C14 Al2Hf (space group P63/mmc) was studied in r2SCAN, where its net spin moment equals 0.00 μB per atom.